[r2SCAN+rVV10] α-cristobalite SiO2(101) with 4.9 single silanols per nm², band of the bend of OH bonded to Sn (mixed with the bend of OH bonded to Si; one mode per cell) at the reacting site after the step Sn-O-H* + HfCl4 → Sn-O-HfCl3* + HCl (earlier: SnCl4 binds at O-H and loses Cl as HCl, then H2O replaces the grafted group's Cl with OH, releasing HCl (three times)), 1.6 nm² cell (remark: not checked against measurements; the product may have lower forms): IR intensity per cell with the field normal to the surface = 11 km/mol
[HSE06 ΔSCF on r2SCAN+rVV10 geometries] hydroxylated α-Al₂O₃ (0001) facet with bridge-bonded OH at a surface concentration of 15.3/nm², Si atom (in a molecule with no bond to the surface; bonded to O and 3 C) of intact adsorbed SiMe3(OMe), areal coverage of 0.73 per square nanometer (remark: its lab check passed, but had no case like this): Si 2p3/2 core ionization energy (relative to the vacuum level of the surface with no adsorbate, calibrated using one experimental peak) = 105.79 eV
[r2SCAN with a full core hole] non-crystalline In–Ga–Zn oxide with [In]:[Ga]:[Zn] = 1:4:1, O atom (of a hydroxyl; neighbours Ga at 1.87 Å (which has 4 O), In at 2.25 Å (6 O); H at 0.971 Å; 0.97 Å from the defect) at interstitial H (charge +1; as a hydroxyl; nearest metals Ga at 2.3 Å, In at 2.8 Å, Ga at 3.0 Å, Zn at 3.1 Å and Ga at 3.2 Å), 1 eV broadening, energies calibrated against the measured ZnO peak (remark: such values missed their lab check; a learned potential made the glass; includes a lasting rearrangement of the glass): oxygen K-edge XAS onset (0.25 Mb cross-section threshold) = 533.98 eV, intensity-weighted mean energy of the O K-edge absorption (528–548 eV) = 539.10 eV, X-ray absorption peak energy E_p (O K edge, 1st of 2 peaks) = 535.9 eV, O K-edge absorption peak energy (2nd of 2 peaks) = 539.3 eV
[RPBE] h-boron nitride in P6₃/mmc, hexagonal, nitrogen-on-boron antisite paired with an oxygen-on-nitrogen substitution, at the measured lattice, charge 0, Cs symmetry, atom: the defect's O, with 2 B as neighbours: highest single-atom vibrational wavenumber with all other atoms frozen = 907 cm^-1
[ωB97X-D3(BJ)] gaseous Mo(CH3N(CH3)NH)F4: net dipole moment = 5.80 D
[r2SCAN+rVV10] a rearranged form of bare β-Si3N4(0001), after adsorbing 9.3 HF per nm², 1.50 nm² cell (remark: a rebuilt layer, which a real surface needn't reach; from a provisional projection): pre-modification mean ICOHP of the back bonds to Si that survive, at surface N that becomes bonded to 1 added H = -8.32 eV, post-modification mean ICOHP of surviving back bonds to Si at surface N bonded to 1 added H = -8.68 eV
[r2SCAN molecular dynamics] initially bare Cu(111), then modified (added H: 1.5 per nm²), recoil ejection of CuH from the surface, kick along the outward normal to the group CuH as a whole with ligands that it shared with its neighbours, which has 9 Cu-Cu and 2 H-Cu bonds to the surface and whose Cu lies 0.96 Å below the highest atom, 0.66 nm² cell at 0 K, one trajectory after a recoil of 4.856 eV: CuH center-of-mass kinetic energy along the surface normal at 145.28 fs = 0.49 eV, CuH center-of-mass kinetic energy along the surface normal at 192.39 fs = 0.33 eV
[r2SCAN] GaP (F-43m) at 6.25% Cd occupancy of the Ga site (1.5×10²¹ Cd atoms per cm³), without spin-orbit coupling, periodic arrangement of neutral dopant atoms, undoped bulk r2SCAN cell dimensions (remark: not checked against measurements): band velocity at the Fermi surface normalized to the undoped band's (corrected for the dopant array's band folding) = 0.95, retained spectral weight (unfolded band, Fermi surface) = 73 %, Cd-projected weight of the band at E_F = 6.5 %, replaced-atom character of the undoped band at the Fermi surface = 1.8 %
[LAK on r2SCAN geometries] amorphous indium gallium oxide with an atomic In:Ga ratio of 1:2, O atom (bonded to 3 Ga; 2.62 Å from the defect) at an O vacancy holding one H (charge -1; as H on metal; the missing O was bonded to 1 In and 2 Ga; nearest metals Ga at 1.6 Å, In at 1.7 Å, Ga at 2.1 Å, Ga at 3.2 Å and Ga at 3.8 Å) (remark: such values missed their lab check; a learned potential made the glass; metals trap two of the electrons, and in HSE06 such forms are almost never as stable as charge +1): ¹⁷O C_Q = 4.21 MHz
[LDA] Ca₅Sn₄O₁₃ member of the Ruddlesden-Popper homologous series, Cmc2_1 relaxed to zero stress, ideal-RP-cell axes with a ≤ b, single domain, constant strain, 0 K (remark: not checked against measurements): static dielectric constant along a = 14.1, static permittivity ε_b = 14.1, static dielectric tensor component ε_cc = 17.5
[HSE06] monoclinic BiSbTe₃ in P2/m, monoclinic, platinum-on-bismuth substitution, alloy with an ordered atomic arrangement (remark: an unsure finite-size correction; spin-orbit coupling matters here, and is left out; less sure for a partly filled d or f shell; this method missed its lab check): (+/−) thermodynamic transition level above the valence band edge = 0.37 eV, (+/−) thermodynamic transition level below the conduction band edge = 0.27 eV
[transition-state theory on r2SCAN+rVV10] amorphous ZrSiO4, one Kr atom, at one cell's bottleneck, in a ring of 5 Zr, 4 Si and 9 O atoms, centred 1.84 Å from the nearest atom of the undisturbed glass, closest contact Kr to O 2.63 Å (remark: not checked against measurements; a learned potential made the glass; bonds of the glass change; uncertain by an order of magnitude or more; a real film may be far more permeable): log_10 of the 25 °C dilute-gas permeability through that cell, expressed in mol s⁻¹ m⁻¹ Pa⁻¹ = -51.0, log_10 of the 200 °C dilute-gas permeability through that cell, expressed in mol s⁻¹ m⁻¹ Pa⁻¹ = -37.4, log_10 of the 400 °C dilute-gas permeability through that cell, expressed in mol s⁻¹ m⁻¹ Pa⁻¹ = -30.5, log_10 of the 900 °C dilute-gas permeability through that cell, expressed in mol s⁻¹ m⁻¹ Pa⁻¹ = -23.6
[rev-vdW-DF2//r2SCAN+rVV10] amorphous HfOF₂, reaction HfI2* + 2 F* → Hf vacancy + HfF2I2(g) at a top Hf atom (originally bonded to 6 F), 1.39 nm² slab cell (remark: not checked against measurements; a state may be metastable; one site of one small amorphous model): energy required for desorption of the etch product = 1.97 eV
[r2SCAN] zinc-blende CdTe in F-43m, interstitial F, in the lowest form on its migration path (remark: not checked against measurements): triply degenerate eigenvalue of the elastic dipole tensor (q = -1, E_F = E_v, > 0 for dilatation of the crystal) = -0.5 eV
[PBE0-D3(BJ)/SMD//B3LYP-D4] the aqueous oxidation of the Si-H bond of Si(OSiH3)(SiH3)2-H (a cluster model of silicon's native oxide) by H2O2 with NH3, 3 further explicit waters, etchant at 1 mol/L, its parts already together, multistep oxidation (remark: this method missed its lab check; the change with temperature is unreliable): log₁₀(k_TST/s⁻¹) per bond (80 °C, [preassociated etchant] = 1 M) = 1.5
[r2SCAN] monoclinic (P21/c) HfO2 with La on 6.25% of the cation sites and P on 6.25% of the cation sites, stress-free, one quasi-random Hf28La2P2O64 cell (remark: not checked against measurements): shortest pseudocubic lattice parameter = 5.171 Å, second-longest pseudocubic lattice parameter = 5.189 Å, pseudocubic long-axis length = 5.381 Å